Compound & Case & Method & Remark & Result \\
\hline
a shorted capacitor of wurtzite Al0.86B0.14N (0001) between Ti-ended TiN(111) electrodes & 8 cation planes thick, ordered alloy with zigzag chains of the rarer cation, rock-salt TiN strained to fit the film, single domain & RPBE on r²SCAN+rVV10 geometries & the same calculation in r2SCAN+rVV10 missed its lab check; an interface reacted; includes any change in the interface's bonding & Δφ$_{Bn}$ on switching P from pointing toward the electrode to pointing away from it -0.43 eV \\
zero-bias junction of FE Hf$_{0.5}$Zr$_{0.5}$O$_2$(001) (Pca2_1) with Ti-terminated TiB$_2$(0001) on both sides & 8-cation-layer film, cation-ordered, TiB$_2$ electrodes (AlB$_2$ structure) strained to the film's lattice, monodomain, sharp interfaces, polarization referenced to the cubic fluorite phase & r²SCAN+rVV10 & this method missed its lab check; a band edge is near the Fermi level in r2SCAN+rVV10, so carriers may spill into the film; electrons in the film probably pin an interface's barrier; includes any change in the interface's bonding & Δφ$_{Bn}$ on switching P from pointing toward the electrode to pointing away from it 0.70 eV \\
orthorhombic (Pca2_1) Hf$_{0.5}$Zr$_{0.5}$O$_2$(001) ferroelectric capacitor with W(110) electrodes at zero bias & 8 cation planes thick, ordered alloy, bcc W strained to fit the film, abrupt single-domain model, polarization counted from cubic fluorite, with Ru in place of the metal of the electrode's first plane at its top interface, at the bottom electrode & spin-polarized r²SCAN+rVV10 on geometries relaxed without spin & the same calculation in r2SCAN+rVV10 missed its lab check; an electrode reconstructed; includes any change in the interface's bonding & Δφ$_{Bn}$ on switching P from pointing toward the electrode to pointing away from it -0.42 eV \\
zero-bias junction of FE Hf$_{0.5}$Zr$_{0.5}$O$_2$(001) (Pca2_1) with N-terminated NbN(111) on both sides & 8 cation monolayers, chemically ordered, rocksalt NbN epitaxially strained to the ferroelectric, atomically sharp interfaces, monodomain, P referenced to the Fm-3m fluorite phase & r²SCAN+rVV10 & this method missed its lab check; an electrode reconstructed; includes any change in the interface's bonding & Δφ$_{Bn}$ on switching P from pointing toward the electrode to pointing away from it -1.79 eV; λ$_{eff}$ -0.104 Å \\